Calculated properties

| Formula | Symmetry | Functional | Result |
|---|---|---|---|
| tetragonal ZrNbO4 (zirconium niobium oxide) | I4_1md, No. 109 | r2SCAN | quadrupole coupling size (Nb) 17.4 MHz; highest NQR line (Nb) 2.87 MHz |
| monoclinic Rb2KBP2 | C2/c, No. 15 | r2SCAN+rVV10 | quadrupole coupling size (K) 1.80 MHz; highest NQR line (K) 0.998 MHz; field gradient Vzz (B) -2.93 ×10²¹ V/m²; field gradient's asymmetry (B) 0.01; quadrupole coupling size (B) 2.87 MHz; highest NQR line (B) 1.44 MHz |
| orthorhombic intermetallic CaCu3Al2 | Cmmm, No. 65 | r2SCAN | quadrupole coupling size (Al) 4.20 MHz; highest NQR line (Al) 1.19 MHz |
| tetragonal GaBF4 | I-42m, No. 121 | r2SCAN | quadrupole coupling size (B) 0.016 MHz; highest NQR line (B) 0.008 MHz; field gradient Vzz (F) 14.0 ×10²¹ V/m²; field gradient's asymmetry (F) 0.17 |
| hexagonal intermetallic HfIrGa | P-62m, No. 189 | r2SCAN | quadrupole coupling size (Ga) 26.2 MHz; highest NQR line (Ga) 13.1 MHz |
| hexagonal Ti3Mn2Ge3 (titanium manganese germanide) | P6_3/mcm, No. 193 | r2SCAN | quadrupole coupling size (Mn) 24.1 MHz; highest NQR line (Mn) 7.22 MHz; field gradient Vzz (Ge) 9.20 ×10²¹ V/m²; field gradient's asymmetry (Ge) 0.48; quadrupole coupling size (Ge) 43.6 MHz; highest NQR line (Ge) 7.13 MHz |
| orthorhombic CsBiF4 (cesium bismuth fluoride) | Cmcm, No. 63 | r2SCAN | quadrupole coupling size (Bi) 234 MHz; highest NQR line (Bi) 38.2 MHz |
| tetragonal intermetallic MnPdCu2 | P4/mmm, No. 123 | r2SCAN | quadrupole coupling size (Pd) 24.5 MHz; highest NQR line (Pd) 7.34 MHz; field gradient Vzz (Cu) 2.79 ×10²¹ V/m²; field gradient's asymmetry (Cu) 0.39; quadrupole coupling size (Cu) 14.8 MHz; highest NQR line (Cu) 7.61 MHz |